Simulation summary

formula  symmetry  case  functional  remark  result
SrCa2N2  P-3m1  P(N) center, 1 of 12 replaced  DFT-r2SCAN  -  cell length a 4.025 Å; lattice constant c 6.860 Å; average distance from the dopant site to its 7 nearest neighbors 2.933 Å; change in average atomic volume 4.318 %
(010)-oriented GaAlPSb surface  Cm  t_film = 8.2 Å  DFT-HSE06  -  electron affinity (EA) 3.6 eV
orthorhombic Ga2Se3  -  Al(Ga) center, 1 of 18 replaced  DFT-PBEsol  -  substitution energy E_sub -0.6 eV
ordered In0.8Al0.2N  Cm  -  r²SCAN+D3(BJ)  -  theoretical energy gap 0.5 eV
Zr3Ti4NiSi8  Pm  neutral v(Ti) center (7-fold site), 32-atom cell, chemical potentials of the pure elements  OFR2  doubtful: it includes the strain energy of another functional's geometry  formation energy 3.3 eV
Pt2Ga2Al  P-3m1  Sn(Ga) center, 1 of 18 replaced  HISS  -  density of states within about 0.4 eV of the Fermi energy 0.152 states/eV per atom
Mo3Zn  Pm-3n  neutral O(i) center, 32-atom supercell, Mo-rich conditions  DFT-PBEsol  -  formation energy 0.0 eV
(11-20)-oriented Mg2PtSn surface  P6_3/mmc  t_film = 11.5 Å  DFT-HSE06  doubtful: it includes the strain energy of another functional's geometry  specific surface energy 0.9 J/m²
ordered MgS0.2Se0.8  I-4  -  HSE06+BSE  -  refractive index at 589 nm including excitonic effects 2.367
(100)-oriented La3Ir surface  Pnma  t_film = 11.0 Å  mBEEF  doubtful: it includes the strain energy of another functional's geometry  specific surface energy 0.9 J/m²
ordered SnS0.8Se1.2  P3m1  Sb(Sn) center (site 4 of 5), 1 of 15 replaced  r²SCAN+D3(BJ)  -  substitution energy E_sub 1.0 eV
Sr3Mg2Au3Sn  Amm2  -  DFT-HSE06  doubtful: it includes the strain energy of another functional's geometry  ΔHf -0.6 eV per atom
Ti2OF5  Imm2  Sc(Ti) center, 1 of 8 replaced  DFT-r2SCAN  -  density of states within about 0.4 eV of the Fermi energy 0.305 states/eV per atom; electron spin polarization in an energy window around EF 87.86 %; total spin magnetic moment of the cell 3 μB; maximum local spin moment 0.513 μB
NiCu5  P-3m1  -  HISS  -  theoretical energy gap 0.0 eV
In3AlN4  Amm2  neutral In vacancy (site 2 of 2), 32-atom cell, from the pure elements  SevenNet-l3i5 (machine-learned potential)  -  formation energy 6.1 eV
(010)-oriented Ti2WCo3Ge3 surface  Amm2  t_film = 5.2 Å  HSEsol  -  theoretical energy gap 0.0 eV
In2GaSb3  C2/m  Zn substituting for Ga, 1 in 4  DFT-r2SCAN  -  density of states within about 0.4 eV of the Fermi energy 0.343 states/eV per atom
NbMo15  Pm-3m  neutral Nb(Mo) center (site 4 of 4), 32-atom supercell, Nb-rich conditions  DFT-r2SCAN  -  formation energy -0.4 eV
ZrTi2TaGe2  P4mm  -  TM  -  density of states within about 0.4 eV of the Fermi energy 0.702 states/eV per atom
Pb5S2Te3  C2/m  Se substituting for Te (site 1 of 2), 1 in 9  DFT-HSE06  doubtful: it includes the strain energy of another functional's geometry  substitution energy E_sub -0.3 eV
(100)-oriented FeRh2Co surface  I-4m2  t_film = 5.5 Å  DFT-r2SCAN  -  density of states within about 0.2 eV of the Fermi energy 0.953 states/eV per atom; electron spin polarization in an energy window around EF -37.52 %; maximum local spin moment 3.289 μB
Cr2In4Se7S  Cm  -  PET-OMat-S (machine-learned potential)  -  modulus of rigidity (Hill average) 15.32 GPa; Hill-averaged Young's modulus 41.43 GPa; maximum zone-centre phonon frequency ω_max of the modelled cell 243.4 cm^-1; energy relative to the composition-weighted average of CrIn2Se4 and CrIn2S4 in their Imma forms 4.342 meV/atom; Voigt-Reuss-Hill Poisson ratio ν_VRH 0.352; polycrystalline longitudinal elastic wave velocity vl 3.555 km s⁻¹
CaAg3Ga2  P6/mmm  Al substituting for Ga, 1 in 12  DFT-PBEsol  -  substitution energy E_sub 0.0 eV
(100)-oriented YHOSe surface  P2_1/m  t_film = 10.3 Å  DFT (LDA)  doubtful: it includes the strain energy of another functional's geometry  specific surface energy 0.7 J/m²